DFT results

RhCu6Pt (space group P-6m2) by HSE06 hybrid DFT => bulk elastic modulus 160 GPa
tetragonal GaY$_2$CdO (space group No. 123) by MACE-MPA-0 (machine-learned potential) => bulk elastic modulus 75 GPa